Computed values

According to RPBE, a 4-atom Co cluster on bare Ti-terminated TiN(111) (before reaction with the surface) (remark: the same calculation in r2SCAN+rVV10 missed its lab check; the slab's magnetism may be an artefact; its magnetic state differs between methods) has an energy of the heaped or upright form less the flat-lying form of 1.45 eV.
According to DFT-PBEsol, Ir2/Cu(111) (before reaction with the surface) (remark: the same calculation in r2SCAN+rVV10 missed its lab check) has an energy of the heaped or upright form less the flat-lying form of 2.33 eV.
At the DFT-PBEsol level, adsorbed Cu cluster of size n = 6 on an isolated MoS2 monolayer with a 1/16 fraction of S vacancies in its top S plane (before reaction with the surface) (remark: the same calculation in r2SCAN+rVV10 missed its lab check; the flat form isn't level) shows an energy of the heaped or upright form less the flat-lying form of -1.20 eV.
According to rev-vdW-DF2, Ir 6-mer on Si(111) with a complete CH3 termination of one CH3 on every top Si atom (before reaction with the surface) (remark: the same calculation in r2SCAN+rVV10 missed its lab check; may include a change of the surface itself; a larger cell may hold a lower, longer shape; rests on an intact structure that is metastable against reacting with the surface; the flat form isn't level) has an energy of the heaped or upright form less the flat-lying form of -0.71 eV.
At the rev-vdW-DF2 level, 3-atom Sb nanocluster on ML h-BN (before reaction with the surface) (remark: the same calculation in r2SCAN+rVV10 missed its lab check) shows an energy of the heaped or upright form less the flat-lying form of 0.13 eV.
According to rev-vdW-DF2, a 2-atom Al cluster on hydroxylated α-Al2O3(0001), with 15.3 bridging OH per nm² (before reaction with the surface) (remark: the same calculation in r2SCAN+rVV10 missed its lab check) has an energy of the heaped or upright form less the flat-lying form of 0.01 eV.
According to RPBE, the clean RuO2(110) surface with an adsorbed Co_4 cluster (before reaction with the surface) (remark: the same calculation in r2SCAN+rVV10 missed its lab check; the slab's magnetism may be an artefact) has an energy of the heaped or upright form less the flat-lying form of 0.38 eV.
According to DFT-PBEsol, Al_6/graphene (before reaction with the surface) (remark: the same calculation in r2SCAN+rVV10 missed its lab check) has an energy of the heaped or upright form less the flat-lying form of -0.87 eV.
At the RPBE level, Rh5/Pt(111) (before reaction with the surface) (remark: the same calculation in r2SCAN+rVV10 missed its lab check) shows an energy of the heaped or upright form less the flat-lying form of 0.51 eV.
According to DFT-PBEsol, Ni5/Rh(111) (before reaction with the surface) (remark: the same calculation in r2SCAN+rVV10 missed its lab check) has an energy of the heaped or upright form less the flat-lying form of 1.04 eV.
According to r2SCAN+rVV10, a 5-atom Sb cluster on the bare (001) surface of tetragonal, β-Mo2N-type W2N (before reaction with the surface) (remark: this method missed its lab check; the slab's magnetism may be an artefact; the surface is metastable, as it has a lower form) has an energy of the heaped or upright form less the flat-lying form of 4.18 eV.
At the r2SCAN+rVV10 level, Sn_n (n = 2) on O-precovered Ru(0001) (¼ ML O in hcp hollows, 2×2 periodicity) (before reaction with the surface) (remark: this method missed its lab check; the slab's magnetism may be an artefact) shows an energy of the heaped or upright form less the flat-lying form of 2.50 eV.